{"compound": "Be₄ZnS₅", "space_group": "P2₁", "method": "r2SCAN", "electrons' distance to the next band at their edge [eV]": 0.27, "holes' least distance to the next band, among the states near their edge [eV]": 0.00, "hole mass in the lightest direction [mₑ]": 0.89, "hole mass in the heaviest direction [mₑ]": 1.47, "distance from the holes' edge to the other spin's [eV]": 0.00, "holes' distance to the next band at their edge [eV]": 0.00}
{"compound": "SiBAsO6", "space_group": "P21", "method": "r2SCAN+rVV10", "electrons' distance to the next band at their edge [eV]": 0.68, "holes' least distance to the next band, among the states near their edge [eV]": 0.00, "hole mass in the lightest direction [mₑ]": 11.08, "distance from the holes' edge to the other spin's [eV]": 0.00, "holes' distance to the next band at their edge [eV]": 0.02}
{"compound": "AlGa₂InO₆", "space_group": "C2/c", "method": "r2SCAN+rVV10", "electrons' distance to the next band at their edge [eV]": 3.53, "holes' least distance to the next band, among the states near their edge [eV]": 0.31, "hole mass in the lightest direction [mₑ]": 0.86, "hole mass in the heaviest direction [mₑ]": 24.92, "distance from the holes' edge to the other spin's [eV]": 0.00, "holes' distance to the next band at their edge [eV]": 0.57}
{"compound": "AgCs₂I₃", "space_group": "Pnma", "method": "r2SCAN+rVV10", "electrons' distance to the next band at their edge [eV]": 0.54, "holes' least distance to the next band, among the states near their edge [eV]": 0.00, "hole mass in the lightest direction [mₑ]": 2.22, "hole mass in the heaviest direction [mₑ]": 4.96, "distance from the holes' edge to the other spin's [eV]": 0.00, "holes' distance to the next band at their edge [eV]": 0.06}
{"compound": "GaLiS₂", "space_group": "I4̄2d", "method": "r2SCAN", "electrons' distance to the next band at their edge [eV]": 0.29, "holes' least distance to the next band, among the states near their edge [eV]": 0.10, "hole mass in the lightest direction [mₑ]": 0.79, "hole mass in the heaviest direction [mₑ]": 1.10, "distance from the holes' edge to the other spin's [eV]": 0.00, "holes' distance to the next band at their edge [eV]": 0.18}
{"compound": "GaNH₂F₂", "space_group": "Pnma", "method": "r2SCAN", "electrons' distance to the next band at their edge [eV]": 1.58, "holes' least distance to the next band, among the states near their edge [eV]": 0.00, "hole mass in the lightest direction [mₑ]": 1.30, "hole mass in the heaviest direction [mₑ]": 8.78, "distance from the holes' edge to the other spin's [eV]": 0.00, "holes' distance to the next band at their edge [eV]": 0.11}
{"compound": "GaOCl", "space_group": "Pca21", "method": "r2SCAN", "electrons' distance to the next band at their edge [eV]": 3.13, "holes' least distance to the next band, among the states near their edge [eV]": 0.01, "hole mass in the lightest direction [mₑ]": 2.10, "hole mass in the heaviest direction [mₑ]": 11.47, "distance from the holes' edge to the other spin's [eV]": 0.00, "holes' distance to the next band at their edge [eV]": 0.13}
{"compound": "ZnBe2S3", "space_group": "P31", "method": "r2SCAN", "electrons' distance to the next band at their edge [eV]": 0.06, "holes' least distance to the next band, among the states near their edge [eV]": 0.00, "hole mass in the lightest direction [mₑ]": 0.90, "hole mass in the heaviest direction [mₑ]": 1.64, "distance from the holes' edge to the other spin's [eV]": 0.00, "holes' distance to the next band at their edge [eV]": 0.00}
{"compound": "Cd(OH)F", "space_group": "P212121", "method": "r2SCAN+rVV10", "electrons' distance to the next band at their edge [eV]": 4.51, "holes' least distance to the next band, among the states near their edge [eV]": 0.00, "hole mass in the lightest direction [mₑ]": 2.91, "hole mass in the heaviest direction [mₑ]": 4.53, "distance from the holes' edge to the other spin's [eV]": 0.00, "holes' distance to the next band at their edge [eV]": 0.04}
{"compound": "AlCuLiBS₄", "space_group": "Pc", "method": "r2SCAN", "electrons' distance to the next band at their edge [eV]": 0.96, "holes' least distance to the next band, among the states near their edge [eV]": 0.00, "hole mass in the lightest direction [mₑ]": 1.72, "hole mass in the heaviest direction [mₑ]": 3.90, "distance from the holes' edge to the other spin's [eV]": 0.00, "holes' distance to the next band at their edge [eV]": 0.01}
{"compound": "AgYO₂", "space_group": "R3̄m", "method": "r2SCAN", "electrons' distance to the next band at their edge [eV]": 3.33, "holes' least distance to the next band, among the states near their edge [eV]": 0.53, "hole mass in the lightest direction [mₑ]": 1.34, "hole mass in the heaviest direction [mₑ]": 2.52, "distance from the holes' edge to the other spin's [eV]": 0.00, "holes' distance to the next band at their edge [eV]": 0.63}
{"compound": "TiGe₂O₆", "space_group": "P4₂/mnm", "method": "r2SCAN+rVV10", "electrons' distance to the next band at their edge [eV]": 1.23, "holes' least distance to the next band, among the states near their edge [eV]": 0.41, "hole mass in the lightest direction [mₑ]": 1.43, "hole mass in the heaviest direction [mₑ]": 1.99, "distance from the holes' edge to the other spin's [eV]": 0.00, "holes' distance to the next band at their edge [eV]": 0.68}